Calculated properties

Task: estimate the DFT (r2SCAN) result for Sc2MgN (R-3m).
Answer: volume 17.7 Å³/atom